[r2SCAN+rVV10] I4/mcm KN3(100) on Ia-3 Gd2O3(110): work of interfacial separation = 0.632 J/m^2, shortest distance across the interface = 2.51 Å, interfacial dipole = -0.0216 eV